Computed values

hcp Pd (P63/mmc) was studied in TPSS (remark: doubtful), where its near-Fermi-level density of states (DOS, window half-width ≈ 0.4 eV) equals 1.672 states/eV per atom.

Within DFT (PBEsol), a chlorine substitutional on carbon in Hf2ZrCN2 (P3m1) (1 out of 4) is found to have a near-Fermi-level density of states (DOS, window half-width ≈ 0.4 eV) of 0.290 states/eV per atom.